LaCI (C2/m): calculated and measured properties

Band gap: expt.: 0 eV (a metal, no gap) | calculated: r²SCAN 0.00 eV; HSE06 0.00 eV; r2SCAN+rVV10 0.00 eV; PBE+D3(BJ) 0.00 eV; vdW-DF-cx 0.00 eV; HSE06+D3 0.00 eV; PBE+D3 0.00 eV